Within SevenNet-l3i5 (machine-learned potential), rhombohedral InPbTe (R-3m) (remark: doubtful: it includes the strain energy of another functional's geometry) is found to have an enthalpy of formation of -0.11 eV per atom.

rhombohedral AgScF<sub>4</sub> (R-3m) was studied in DFT (r2SCAN), where its enthalpy of formation equals -3.19 eV per atom.

When MgS (Fm-3m) is measured, the formation enthalpy is -334 kJ/mol (293 K). Within AM05, rock-salt MgS (Fm-3m) is found to have an enthalpy of formation of -1.38 eV per atom.

Within r2SCAN+rVV10, trigonal FeMo<sub>2</sub> (P-3m1) (P-3m1 ordered phase, 42% dissimilar pairs) (remark: doubtful: it includes the strain energy of another functional's geometry) is found to have an enthalpy of formation of 0.16 eV per atom.